Computed values

| Compound | Symmetry | Case | Method | Remark | Defect formation energy [eV] |
|---|---|---|---|---|---|
| Al2CdMgSc4 | R-3m, No. 166 | Sc_Cd^0 center, relative to the pure elements, supercell of 32 atoms | r2SCAN | - | 1.01 |
| AlAs6Ga5 | P3m1, No. 156 | As_Ga^0 center (site 3 of 5), relative to the pure elements, supercell of 36 atoms | r2SCAN | doubtful: it includes the strain energy of another functional's geometry | 2.32 |
| Ga2AlP3 | P3m1 | neutral Ga vacancy (site 2 of 2), 24-atom cell, from the pure elements | PBEsol+D3 | doubtful: it includes the strain energy of another functional's geometry | 4.43 |
| Rb | P1, No. 1 | Va_Rb^0 center (site 2 of 8), relative to the pure elements, supercell of 24 atoms | PBE | - | 0.21 |
| CaF2Na2O | P4/mmm, No. 123 | Va_Ca^0 center, relative to the pure elements, supercell of 24 atoms | PBEsol | doubtful: it includes the strain energy of another functional's geometry | 8.99 |
| Ga5In3Se5Te3 | P3m1, No. 156 | Va_Se^0 center (site 1 of 5), relative to the pure elements, supercell of 48 atoms | PBE+D4 | doubtful: it includes the strain energy of another functional's geometry | 3.26 |
| Si5Sn3 | P-43m, No. 215 | Li_i^0 center, tin-rich, 32 atoms/cell | PET-OMat-S (machine-learned potential) | - | -0.16 |
| C7GeSi6Sn2 | P3m1, No. 156 | Va_C^0 center (site 7 of 7), relative to the pure elements, supercell of 48 atoms | PBE | doubtful: it includes the strain energy of another functional's geometry | 3.80 |
| PdGa5 | I4/mcm | neutral Pd-on-Ga antisite (9-fold site), 48-atom cell, Ga-rich | r2SCAN | - | 0.65 |
| epsilon-H2Zr | I4/mmm, No. 139 | Va_Zr^0 center, hydrogen-rich, 24 atoms/cell | PBEsol | doubtful: the cell, or its vacuum, may be too small for this result | 1.27 |
| Hf2Si8TiW | C222, No. 21 | C_i^0 center, relative to the pure elements, supercell of 24 atoms | PET-OMAD-S (machine-learned potential) | - | 2.41 |
| AlBMo MAB phase | Cmcm, No. 63 | Va_Mo^0 center, relative to the pure elements, supercell of 30 atoms | rSCAN | doubtful: it includes the strain energy of another functional's geometry | 2.81 |
| B-O5Ta2 | - | Va_O^0 center (site 1 of 3), tantalum-rich, 28 atoms/cell | PBEsol | - | 2.53 |
| AlGa3N4 | P-43m, No. 215 | Ga_Al^0 center, relative to the pure elements, supercell of 32 atoms | PBEsol | - | 1.75 |
| AlGa4InN6 | P3m1, No. 156 | In_Ga^0 center (site 3 of 4), relative to the pure elements, supercell of 36 atoms | PBEsol | doubtful: it includes the strain energy of another functional's geometry | 1.16 |
| AsGe5P5Si | - | As_P^0 center (site 3 of 5) in a sheet, relative to the pure elements, supercell of 36 atoms | LDA | doubtful: it includes the strain energy of another functional's geometry | -0.03 |